Calculated properties

NaLiPbSe2 in C2/m, monoclinic / r²SCAN+rVV10 / effective hole mass parallel to b 0.99 m₀ / hole effective mass along a direction 9° from [101] 1.2 m₀ / hole effective mass along a direction 25° from [10−1] 2.4 m₀
Tl2InPaF8 in I-4m2 / r2SCAN / m* of holes parallel to the (001) plane 3.8 m₀ / hole effective mass along the c axis 34 m₀
Zn2GeSiN4 in I-4, tetragonal / r2SCAN / m* of holes parallel to the (001) plane 1.5 m₀ / hole effective mass along the c axis 1.9 m₀
NaLiGeBr4 in Imma, orthorhombic / r²SCAN+rVV10 / hole effective mass along the c axis 0.61 m₀ / a-axis hole mass mh,a 2.0 m₀ / effective hole mass parallel to b 3.8 m₀
KTlMgBr4 in P2_1/m, monoclinic / r²SCAN+rVV10 / effective hole mass along a direction tilted 17° from the normal to the a–b plane 1.6 m₀ / effective hole mass parallel to b 1.7 m₀ / valence-band hole effective mass at an angle of 17° to a 1.8 m₀
C13H14O7 in C2/c / r²SCAN+rVV10 / hole effective mass along the c axis 12 m₀ / effective hole mass parallel to b 41 m₀
TlNiAsO4 in R-3, rhombohedral / r²SCAN+U / m* of holes parallel to the (001) plane 5.9 m₀ / hole effective mass along the c axis 4.3 m₀
Rb2CdSnCl6 in R-3, rhombohedral / r²SCAN+rVV10 / m* of holes parallel to the (001) plane 0.83 m₀ / hole effective mass along the c axis 0.87 m₀
Mg2InSbN4 in Pmn21 / r2SCAN / hole effective mass along the c axis 0.82 m₀ / a-axis hole mass mh,a 2.5 m₀ / effective hole mass parallel to b 3.0 m₀
NaGeTaO5 in C2/c, monoclinic / r2SCAN / effective hole mass along a direction tilted 14° from the normal to the a–b plane 3.1 m₀ / valence-band hole effective mass at an angle of 14° to a 8.1 m₀ / effective hole mass parallel to b 8.3 m₀
CsGd(SO4)2 in R32, rhombohedral / r2SCAN / m* of holes parallel to the (001) plane 25 m₀ / hole effective mass along the c axis 8.8 m₀
DyH2Br in R-3m, rhombohedral / r²SCAN+rVV10 / m* of holes parallel to the (001) plane 0.18 m₀ / hole effective mass along the c axis 46 m₀
LuHS in P-6m2 / r2SCAN / m* of holes parallel to the (001) plane 0.17 m₀ / hole effective mass along the c axis 0.98 m₀
C24H27N3O8SZn in P1, triclinic / r²SCAN+rVV10 / hole effective mass along a direction 27° from [1−10] 8.8 m₀ / effective hole mass along a direction tilted 18° from the normal to the a–b plane 18 m₀ / hole effective mass along a direction 18° from [110] 23 m₀
C17H20N2 in P2_1, monoclinic / r²SCAN+rVV10 / m* of holes at 2° from the normal to (100) 11 m₀ / effective hole mass parallel to b 17 m₀
KNaAgCl3 in P2_1/m, monoclinic / r²SCAN+rVV10 / effective hole mass parallel to b 1.3 m₀ / valence-band hole effective mass at an angle of 2° to a 48 m₀